formula; symmetry; case; theory; result; lab value
AlGaN2; P3m1; -; GGA-PBEsol; lowest optical phonon at the zone centre (negative if imaginary) 181.2 cm⁻¹; -
lanthanum scandium bismuth oxide LaScBi₂O₆; R3, No. 146; -; SevenNet-0+D3(BJ) (machine-learned potential); lowest optical phonon at the zone centre (negative if imaginary) 77.68 cm⁻¹; -
aluminum selenide AlSe; I4/mcm, No. 140; -; r²SCAN; lowest optical phonon at the zone centre (negative if imaginary) -135.9 cm⁻¹; -
scandium indium nitride ScInN₂; R-3m, No. 166; -; r²SCAN; "lowest optical phonon at the zone centre (negative if imaginary) 137.6 cm⁻¹; mean electronic relative permittivity 8.130; long-wavelength refractive index (mean over directions) 2.851; birefringence (extraordinary less ordinary index) -0.073"; -
titanium boride TiB₂; P6/mmm, No. 191; on the lattice of HfB2; rev-vdW-DF2; lowest optical phonon at the zone centre (negative if imaginary) 363.7 cm⁻¹; -
calcium cadmium oxide Ca₅CdO₆; Cm, No. 8; -; MACE-MPA-0 (machine-learned potential); lowest optical phonon at the zone centre (negative if imaginary) 91.68 cm⁻¹; -
Ga₄TeSeS₂; P3m1, No. 156; +1% uniaxial strain along [1-100]; PET-OMAD-S+D3(BJ) (machine-learned potential); lowest optical phonon at the zone centre (negative if imaginary) 30.73 cm⁻¹; -
Al₂SeS; -; isolated sheet; GGA-PBEsol; lowest optical phonon at the zone centre (negative if imaginary) 69.01 cm⁻¹; -
zirconium titanium oxide ZrTiO₄; I-4m2, No. 119; +1.5% biaxial strain in the (001) plane; GGA-PBE; "lowest optical phonon at the zone centre (negative if imaginary) -217.9 cm⁻¹; mean electronic relative permittivity 5.628"; -
Nb-Mo compound Nb₃Mo₅; C2/m, No. 12; -; PET-MAD-S 1.6 (machine-learned potential); lowest optical phonon at the zone centre (negative if imaginary) 117.9 cm⁻¹; -
quartz (SiO₂); P3₂21, No. 154; -1% biaxial strain in the (0001) plane; GGA-PBE; "lowest optical phonon at the zone centre (negative if imaginary) 116.3 cm⁻¹; mean electronic relative permittivity 2.442"; unstrained SiO2 (α-quartz, P3121): electronic permittivity 2.4
tin germanide Sn₂Ge₃; Cm, No. 8; -; PET-MAD-S 1.6 (machine-learned potential); lowest optical phonon at the zone centre (negative if imaginary) 52.12 cm⁻¹; -
Ge₃Si₃N₈; R-3m, No. 166; -; GGA-PBEsol; "lowest optical phonon at the zone centre (negative if imaginary) 218.9 cm⁻¹; mean electronic relative permittivity 5.989; long-wavelength refractive index (mean over directions) 2.447; birefringence (extraordinary less ordinary index) 0.047"; -
SiGe; Pmna; +1.5% shear strain between [100] and [010]; Tersoff (force field); lowest optical phonon at the zone centre (negative if imaginary) 118.7 cm⁻¹; -
tungsten molybdenum sulfide WMoS₄; P-6m2, No. 187; -1.2% biaxial strain in the (0001) plane; PBE+D3(BJ); "lowest optical phonon at the zone centre (negative if imaginary) 33.68 cm⁻¹; mean electronic relative permittivity 12.08; long-wavelength refractive index (mean over directions) 3.476"; -
lead telluride PbTe; P6₃/mmc, No. 194; -; DFT-LDA; lowest optical phonon at the zone centre (negative if imaginary) 33.43 cm⁻¹; -